Computed values

crystal	space group	system	method	result
Co4InO8	F-43m, No. 216	Ni atom occupying a Co lattice site, site fraction 1/8	vdW-DF-C09	average DOS within approximately ±0.4 eV of the Fermi level 0.803 states/eV per atom; spin polarisation near the Fermi level -14.50 %; net spin magnetisation per cell 0.858 μ_B; highest spin moment of any atom 0.186 μ_B
Sc6SiSe3S2	C2/m, No. 12	Bi atom occupying a Sc lattice site (site 2 of 2), site fraction 1/18	r2SCAN+D3(BJ)	average DOS within approximately ±0.4 eV of the Fermi level 0.435 states/eV per atom
RhPt	I41/amd	(110) surface, 6.8 Å film	DFT-HSE06	theoretical band gap Eg 0.00 eV
MgZn2-type KNa2(10-10) slab	-	d_slab = 6.3 Å	DFT-r2SCAN	mean nearest-neighbor separation 3.897 Å; film thickness t from the outermost nuclear positions 4.346 Å; min. internuclear distance 3.654 Å
chalcopyrite AgAlTe2	-	Ni atom occupying an Ag lattice site, site fraction 1/8	MACE-MPA-0 (machine-learned potential)	substitution energy 0.77 eV
rock-salt CdO	-	-	DFT (LDA)	average DOS within approximately ±0.4 eV of the Fermi level 0.282 states/eV per atom
Pb3SnS4(010) slab	P2_1/m, No. 11	d_slab = 8.3 Å	DFT-r2SCAN	IP 4.78 eV
Sn3Se4	R-3m, No. 166	2D slab, 1-layer-thick film	r2SCAN+rVV10	formation energy per atom -0.38 eV per atom